Simulation summary

| compound | system | method | result |
|---|---|---|---|
| second transition state in water-phase cleavage of the Si-O bond of the low-k organosilicate model Si(CH₃)(OH)₂-OSiH₃ by HF | 6 further explicit waters, etchant at 1 mol/L, associative path; at this point: Si-O breaks and H transfer | B3LYP-D4/C-PCM | Si-O distance (bond to the leaving group) 2.000 Å; magnitude of the imaginary frequency 616 cm-1 |
| the reaction Ti(C6H6)2(g) + 2 SiH4(g) → TiSi2(s) + C6H6(g) + 3 C2H2(g) + 4 H2(g) | - | CCSD(T) with measured sublimation enthalpies and rev-vdW-DF2's formation energy of the solid | reaction enthalpy at 298 K 4.20 eV |